r2SCAN (CP2K, on a learned potential's structure) run on Σ11(113) copper boundary with B solutes at both interstitial position 1 and the spacious substitutional site finished: specific GB resistivity γ = 0.5854 fΩ m²
HSE06 run on Pt migration along O-Si⁴⁺-O in a-SiO₂ (model F, site 46, Si-O-Si angles 125° and 122°) finished: defect formation energy relative to the atom in c-Si = 3.50 eV, reaction energy of the hop = 0.383 eV
LDA (Quantum ESPRESSO, on a learned potential's structure) run on a (10-11) grain boundary in Ru with S in hole 1 and S for its tight atom finished: segregation energy per defect = -1.14 eV, grain boundary energy = -2.16 J m⁻²
r2SCAN (our DFT code, four layers) run on O-covered Ru monolayer on Ru/Os(0001) under a strain of +1% finished: adsorption energy of oxygen at a coverage of 1/4 ML = -3.13 eV, adsorption energy E_ads of the O added between 1/4 and 1/2 ML = -2.46 eV, work function at 1/4 ML relative to the clean surface = 0.14 eV, vertical vibrational frequency of oxygen at a coverage of 1/4 monolayer = 468 cm^-1